Computed values

Phosphorus at the silicon position next to the carbon vacancy (P_Si–V_C) in 4H-CSi in P6_3mc, hexagonal (in its lowest form at each charge) was studied in DFT (r2SCAN) (remark: not checked against measurements), where its P_min (q = 0), lowest principal value of the elastic dipole tensor P_ij (P > 0 for expansion) equals -18.7 eV, its median of the three elastic dipole tensor eigenvalues for the defect with charge 0 (positive when the crystal tends to expand) equals -2.4 eV and its P_1 in the 0 charge state (elastic dipole principal values ordered P_1 ≥ P_2 ≥ P_3, positive for dilatation of the crystal) equals 12.4 eV.
A palladium interstitial (Pd_i) in m-HfO2 (in the lowest form on its migration path) was studied in DFT (PBEsol) (remark: not checked against measurements), where its lowest principal elastic dipole moment at charge +2 and E_F = E_v (positive sign: defect expands the lattice) equals 6.2 eV, its median eigenvalue of P_ij for q = +2 and E_F = E_v (positive = lattice expansion) equals 15.1 eV and its highest principal component of the elastic dipole tensor, P_max (charge state +2, Fermi level at the valence band maximum, positive for expansion of the host) equals 15.2 eV.
Aluminum at the gallium position next to a fluorine interstitial (Al_Ga–F_i) in GaN (in its lowest form at each charge) was studied in DFT (r2SCAN) (remark: not checked against measurements), where its lowest principal elastic dipole moment at charge +1 and E_F = E_v (positive sign: defect expands the lattice) equals 7.5 eV, its median eigenvalue of P_ij for q = +1 and E_F = E_v (positive = lattice expansion) equals 9.4 eV and its highest principal component of the elastic dipole tensor, P_max (charge state +1, Fermi level at the valence band maximum, positive for expansion of the host) equals 18.3 eV.
Within DFT (r2SCAN), interstitial Zr in wurtzite AlN in P63mc (in the lowest form on its migration path) (remark: not checked against measurements) is found to have a lowest principal elastic dipole moment at charge +2 and E_F = E_v (positive sign: defect expands the lattice) of 23.5 eV, a median eigenvalue of P_ij for q = +2 and E_F = E_v (positive = lattice expansion) of 23.9 eV and a highest principal component of the elastic dipole tensor, P_max (charge state +2, Fermi level at the valence band maximum, positive for expansion of the host) of 44.3 eV.
Within hybrid DFT (HSE06), N on O's site next to a vacancy of O in θ-Al2O3 in C2/m (in its lowest form at each charge) (remark: not checked against measurements) is found to have a lowest principal elastic dipole moment at charge +1 and E_F = E_v (positive sign: defect expands the lattice) of 0.9 eV, a median eigenvalue of P_ij for q = +1 and E_F = E_v (positive = lattice expansion) of 3.6 eV and a highest principal component of the elastic dipole tensor, P_max (charge state +1, Fermi level at the valence band maximum, positive for expansion of the host) of 9.2 eV.
A substitutional arsenic dopant next to a substitutional arsenic dopant (As_Si–As_Si) in Si (in its lowest form at each charge) was studied in HSEsol, where its P_min (q = 0), lowest principal value of the elastic dipole tensor P_ij (P > 0 for expansion) equals 0.1 eV, its median of the three elastic dipole tensor eigenvalues for the defect with charge 0 (positive when the crystal tends to expand) equals 0.1 eV and its P_1 in the 0 charge state (elastic dipole principal values ordered P_1 ≥ P_2 ≥ P_3, positive for dilatation of the crystal) equals 8.5 eV.
Oxygen at the nitrogen position next to phosphorus at the silicon position (O_N–P_Si) in beta-N4Si3 in P6_3/m, hexagonal (in its lowest form at each charge) was studied in DFT (r2SCAN) (remark: not checked against measurements), where its lowest principal elastic dipole moment at charge -2 and E_F = E_v (positive sign: defect expands the lattice) equals 5.0 eV, its median eigenvalue of P_ij for q = -2 and E_F = E_v (positive = lattice expansion) equals 8.4 eV and its highest principal component of the elastic dipole tensor, P_max (charge state -2, Fermi level at the valence band maximum, positive for expansion of the host) equals 13.1 eV.